According to r2SCAN+D3(BJ), HfPt2SeS4Te in Cm has an alloy formation enthalpy from the Cm parent compounds HfPt2Se5Te and HfPt2S5Te of -17.30 meV per atom.